Computed values

Ba3LaSn4O12 (Im-3m) by r2SCAN meta-GGA -> volume 14 Å³/atom
(116) Nb3W surface (Cmmm) by r2SCAN meta-GGA -> surface energy 2.5 J/m2
half-Heusler ZrPtPb by r2SCAN meta-GGA -> density 12.14 g/cm³, energy above competing phases -80 meV/atom, cohesive energy 5.61 eV/atom
Cs6TlGaSb4 (P-1) by r2SCAN meta-GGA -> formation energy -0.5 eV/atom
Pb3Ge10Te10S3 (R3) by r²SCAN+rVV10 -> density 6.29 g/cm³, energy above competing phases 68 meV/atom, cohesive energy 3.39 eV/atom
Ag2PbO2 (C2/c) by HSE06 hybrid DFT -> calculated band gap 2.5 eV
LaScGaN3 (Cc) by r2SCAN meta-GGA -> volume 15 Å³/atom
lithium gallate (LiGaO2) (Cm) by r2SCAN meta-GGA -> electron mass in the lightest direction 0.37 mₑ, electron mass in the heaviest direction 25.33 mₑ, electrons' distance to the next band at their edge 0.47 eV, electrons' least distance to the next band, among the states near their edge 0.40 eV, distance from the electrons' edge to the other spin's 0.00 eV, hole mass in the lightest direction 0.92 mₑ
(011) MgSb2 surface (Immm) by r²SCAN+rVV10 -> surface energy 0.4 J/m2
W2Tc5Ge2 (I4/mmm) by r2SCAN meta-GGA -> density 12.79 g/cm³, energy above competing phases 19 meV/atom, cohesive energy 6.18 eV/atom, states at Fermi level 0.54 per eV per atom
Cd4Te3S (P3m1) by r2SCAN meta-GGA -> volume 33 Å³/atom
Cs2MgSnCl6 (Fm-3m) by r2SCAN meta-GGA -> shear modulus 15 GPa, Young's modulus 39 GPa